Computed values

a Si vacancy near the interface of SiO2 on 4H-SiC(11-20) (at a depth of 2.2 Å in the 4H-SiC from interface 2, site bound to 4 C) was studied in HSE (remark: one site in one model; the defect moves or rebonds away from this site; includes a wider rearrangement of the stack; this method missed its lab check), where its thermodynamic transition level ε(+1/-1) relative to the valence band maximum of amorphous SiO2 equals 4.42 eV and its thermodynamic transition level (+1/-1), energy below the conduction band minimum of amorphous SiO2 equals 3.05 eV. Within HSE, V_O defect in the interface region of SiO2 on Si(001) (0.2 Å deep on the Si side of interface 2, 2 Si bonds at the site) (remark: one site in one model; one charge is only metastable; this method missed its lab check) is found to have a thermodynamic transition level ε(+2/0) relative to the valence band maximum of amorphous SiO2 of 3.23 eV, a thermodynamic transition level (+2/0), energy below the conduction band minimum of amorphous SiO2 of 4.25 eV, a +1/0 trap level above the silicon valence band edge of -1.12 eV, a CTL (+1/0) depth below the Si CBM of 2.24 eV, a thermodynamic transition level ε(+1/0) relative to the valence band maximum of amorphous SiO2 of 2.74 eV and a thermodynamic transition level (+1/0), energy below the conduction band minimum of amorphous SiO2 of 4.73 eV. Within HSE, an O vacancy near the interface of SiO2 on Si3N4 (4.1 Å into the amorphous SiO2 from interface 2, at a site bonded to 2 Si) (remark: one site in one model; not converged with the cell's size; this method missed its lab check) is found to have a thermodynamic transition level ε(+1/-1) relative to the valence band maximum of amorphous SiO2 of 4.28 eV and a thermodynamic transition level (+1/-1), energy below the conduction band minimum of amorphous SiO2 of 3.19 eV. Within HSE, an O vacancy near the interface of monoclinic HfO2(001) on amorphous SiO2 (4.8 Å into the amorphous SiO2 from interface 1, at a site bonded to 2 Si) (remark: one site in one model; a metastable level; this method missed its lab check) is found to have a thermodynamic transition level ε(+1/0) relative to the valence band maximum of amorphous SiO2 of 1.70 eV and a thermodynamic transition level (+1/0), energy below the conduction band minimum of amorphous SiO2 of 5.77 eV. Within HSE, oxygen vacancy (V_O) close to the interface between amorphous SiO2 and amorphous InGaZnO4 (interface 2, depth 2.2 Å into a-InGaZnO4, CN(Ga) = 1, CN(Zn) = 2) (remark: one site in one model; one charge is only metastable; the glass itself may hold the carrier; the defect moves or rebonds away from this site; not converged with the cell's size; an unsure charge correction; a lower structure may be missing; this method missed its lab check) is found to have a thermodynamic transition level ε(+2/0) relative to the valence band maximum of amorphous SiO2 of 3.93 eV and a thermodynamic transition level (+2/0), energy below the conduction band minimum of amorphous SiO2 of 3.54 eV.